We ran transition-state theory with Eckart tunneling on r2SCAN-D4//ωB97X-D3(BJ) (ωB97X-V for some structures) on the gas-phase protolysis ReCl5 + HI → ReCl4I + HCl (remark: the same calculation in ωB97M-V missed its lab check on rates; strong spin-orbit coupling is left out) and found that its base-10 logarithm of the limiting high-pressure rate constant k∞ in cm³ molecule⁻¹ s⁻¹ at 100 °C is -13.7, its base-10 logarithm of the limiting high-pressure rate constant k∞ in cm³ molecule⁻¹ s⁻¹ at 200 °C is -13.6, its base-10 logarithm of the limiting high-pressure rate constant k∞ in cm³ molecule⁻¹ s⁻¹ at 300 °C is -13.4 and its base-10 logarithm of the limiting high-pressure rate constant k∞ in cm³ molecule⁻¹ s⁻¹ at 400 °C is -13.3.
When the gas-phase ligand exchange ZrH2Cl2 + SiH4 → ZrH3Cl + SiH3Cl is calculated with transition-state theory with Eckart tunneling on PW6B95-D3(BJ)//ωB97X-D3(BJ) (remark: not checked against measurements), the base-10 logarithm of the limiting high-pressure rate constant k∞ in cm³ molecule⁻¹ s⁻¹ at 100 °C is -27.8, the base-10 logarithm of the limiting high-pressure rate constant k∞ in cm³ molecule⁻¹ s⁻¹ at 200 °C is -24.2, the base-10 logarithm of the limiting high-pressure rate constant k∞ in cm³ molecule⁻¹ s⁻¹ at 300 °C is -22.2 and the base-10 logarithm of the limiting high-pressure rate constant k∞ in cm³ molecule⁻¹ s⁻¹ at 400 °C is -20.9.
We ran transition-state theory with Eckart tunneling on PBE0-D3(BJ)//ωB97X-D3(BJ) on the gas-phase oxidative addition Rh(hfac)(CO) + CH3OH → RhH(CH3O)(hfac)(CO) (hfac: hexafluoroacetylacetonate) (remark: the same calculation in ωB97M-V missed its lab check on rates; may be far slower at low pressure) and found that its base-10 logarithm of the limiting high-pressure rate constant k∞ in cm³ molecule⁻¹ s⁻¹ at 100 °C is -16.2, its base-10 logarithm of the limiting high-pressure rate constant k∞ in cm³ molecule⁻¹ s⁻¹ at 200 °C is -16.0, its base-10 logarithm of the limiting high-pressure rate constant k∞ in cm³ molecule⁻¹ s⁻¹ at 300 °C is -15.7 and its base-10 logarithm of the limiting high-pressure rate constant k∞ in cm³ molecule⁻¹ s⁻¹ at 400 °C is -15.5.
When the metathesis reaction NbH3F2 + SiH4 → NbH4F + SiH3F in the gas phase is calculated with transition-state theory with Eckart tunneling on r2SCAN-D4//ωB97X-D3(BJ) (remark: not checked against measurements), the base-10 logarithm of the limiting high-pressure rate constant k∞ in cm³ molecule⁻¹ s⁻¹ at 100 °C is -26.1, the base-10 logarithm of the limiting high-pressure rate constant k∞ in cm³ molecule⁻¹ s⁻¹ at 200 °C is -23.4, the base-10 logarithm of the limiting high-pressure rate constant k∞ in cm³ molecule⁻¹ s⁻¹ at 300 °C is -21.7 and the base-10 logarithm of the limiting high-pressure rate constant k∞ in cm³ molecule⁻¹ s⁻¹ at 400 °C is -20.4.
When the homogeneous gas reaction VCl4 + H → VCl3 + HCl (abstraction by H) is calculated with transition-state theory with Eckart tunneling on ωB97M-V//ωB97X-D3(BJ) (remark: not checked against measurements), the base-10 logarithm of the limiting high-pressure rate constant k∞ in cm³ molecule⁻¹ s⁻¹ at 100 °C is -11.9, the base-10 logarithm of the limiting high-pressure rate constant k∞ in cm³ molecule⁻¹ s⁻¹ at 200 °C is -11.4, the base-10 logarithm of the limiting high-pressure rate constant k∞ in cm³ molecule⁻¹ s⁻¹ at 300 °C is -11.1 and the base-10 logarithm of the limiting high-pressure rate constant k∞ in cm³ molecule⁻¹ s⁻¹ at 400 °C is -10.8.
We ran transition-state theory with Eckart tunneling on r2SCAN-D4//ωB97X-D3(BJ) on the metathesis reaction Ga(C2H5)3 + GeH4 → GaH(C2H5)2 + GeH3CH2CH3 in the gas phase (remark: not checked against measurements) and found that its base-10 logarithm of the limiting high-pressure rate constant k∞ in cm³ molecule⁻¹ s⁻¹ at 100 °C is -30.7, its base-10 logarithm of the limiting high-pressure rate constant k∞ in cm³ molecule⁻¹ s⁻¹ at 200 °C is -27.2, its base-10 logarithm of the limiting high-pressure rate constant k∞ in cm³ molecule⁻¹ s⁻¹ at 300 °C is -24.9 and its base-10 logarithm of the limiting high-pressure rate constant k∞ in cm³ molecule⁻¹ s⁻¹ at 400 °C is -23.2.
When the gas-phase reaction between WOCl4 and HF yielding the addition product W(OH)Cl4F is calculated with transition-state theory with Eckart tunneling on PW6B95-D3(BJ)//ωB97X-D3(BJ) (remark: not checked against measurements; may be far slower at low pressure), the base-10 logarithm of the limiting high-pressure rate constant k∞ in cm³ molecule⁻¹ s⁻¹ at 100 °C is -23.8, the base-10 logarithm of the limiting high-pressure rate constant k∞ in cm³ molecule⁻¹ s⁻¹ at 200 °C is -21.6, the base-10 logarithm of the limiting high-pressure rate constant k∞ in cm³ molecule⁻¹ s⁻¹ at 300 °C is -20.1 and the base-10 logarithm of the limiting high-pressure rate constant k∞ in cm³ molecule⁻¹ s⁻¹ at 400 °C is -19.0.
When the gas-phase abstraction by CH3 from Ta(N(CH3)2)5, giving Ta(CH3NCH2)(N(CH3)2)4 + CH4 is calculated with transition-state theory with Eckart tunneling on PBE0-D3(BJ)//ωB97X-D3(BJ) (remark: not checked against measurements), the base-10 logarithm of the limiting high-pressure rate constant k∞ in cm³ molecule⁻¹ s⁻¹ at 100 °C is -15.0, the base-10 logarithm of the limiting high-pressure rate constant k∞ in cm³ molecule⁻¹ s⁻¹ at 200 °C is -14.6, the base-10 logarithm of the limiting high-pressure rate constant k∞ in cm³ molecule⁻¹ s⁻¹ at 300 °C is -14.3 and the base-10 logarithm of the limiting high-pressure rate constant k∞ in cm³ molecule⁻¹ s⁻¹ at 400 °C is -14.1.
We ran transition-state theory with Eckart tunneling on PW6B95-D3(BJ)//ωB97X-D3(BJ) on the gas-phase abstraction Rh(EtCp)(chd) + OH → Rh(cyclo[C(CHCH3)CHCHCHCH])(chd) + H2O (chd: 1,3-cyclohexadiene) (remark: not checked against measurements; a lower saddle may exist; overstated, as the saddle lies below the reactants) and found that its base-10 logarithm of the limiting high-pressure rate constant k∞ in cm³ molecule⁻¹ s⁻¹ at 100 °C is -10.9, its base-10 logarithm of the limiting high-pressure rate constant k∞ in cm³ molecule⁻¹ s⁻¹ at 200 °C is -11.3, its base-10 logarithm of the limiting high-pressure rate constant k∞ in cm³ molecule⁻¹ s⁻¹ at 300 °C is -11.6 and its base-10 logarithm of the limiting high-pressure rate constant k∞ in cm³ molecule⁻¹ s⁻¹ at 400 °C is -11.7.
We ran transition-state theory with Eckart tunneling on ωB97M-V//ωB97X-D3(BJ) on the protolytic elimination of H2 from IrH(PF3)4 + HCl to form IrCl(PF3)4 in the gas phase (remark: this method missed its lab check on rates; a lower saddle may exist) and found that its base-10 logarithm of the limiting high-pressure rate constant k∞ in cm³ molecule⁻¹ s⁻¹ at 100 °C is -38.9, its base-10 logarithm of the limiting high-pressure rate constant k∞ in cm³ molecule⁻¹ s⁻¹ at 200 °C is -33.4, its base-10 logarithm of the limiting high-pressure rate constant k∞ in cm³ molecule⁻¹ s⁻¹ at 300 °C is -29.8 and its base-10 logarithm of the limiting high-pressure rate constant k∞ in cm³ molecule⁻¹ s⁻¹ at 400 °C is -27.2.
When Nb(N(CH3)2)5 + Al(CH3)3 → Nb(N(CH3)2)4(CH3) + Al(N(CH3)2)(CH3)2 (gas phase) is calculated with transition-state theory with Eckart tunneling on ωB97M-V//ωB97X-D3(BJ) (remark: not checked against measurements; overstated, as the saddle lies below the reactants), the base-10 logarithm of the limiting high-pressure rate constant k∞ in cm³ molecule⁻¹ s⁻¹ at 100 °C is -14.8, the base-10 logarithm of the limiting high-pressure rate constant k∞ in cm³ molecule⁻¹ s⁻¹ at 200 °C is -15.4, the base-10 logarithm of the limiting high-pressure rate constant k∞ in cm³ molecule⁻¹ s⁻¹ at 300 °C is -15.8 and the base-10 logarithm of the limiting high-pressure rate constant k∞ in cm³ molecule⁻¹ s⁻¹ at 400 °C is -16.0.
We ran transition-state theory with Eckart tunneling on CCSD(T)//ωB97X-D3(BJ) on the metathesis reaction RhCl3 + Si2H6 → RhHCl2 + SiH3SiH2Cl in the gas phase (remark: not checked against measurements; in ωB97M-V at 300 °C it's limited by collisions, so only an upper bound; a ground state's spin is unsure; needs a change of spin, so may be far slower; overstated, as the saddle lies below the reactants; a path in another spin may be far faster; its basis overbinds saddles with such heavy atoms, so the barrier is probably too low) and found that its common logarithm of the limiting high-pressure second-order rate constant in cm³/(molecule·s) at 100 °C via the triplet pathway is -9.5, its common logarithm of the limiting high-pressure second-order rate constant in cm³/(molecule·s) at 200 °C via the triplet pathway is -9.4, its common logarithm of the limiting high-pressure second-order rate constant in cm³/(molecule·s) at 300 °C via the triplet pathway is -9.5 and its common logarithm of the limiting high-pressure second-order rate constant in cm³/(molecule·s) at 400 °C via the triplet pathway is -9.6.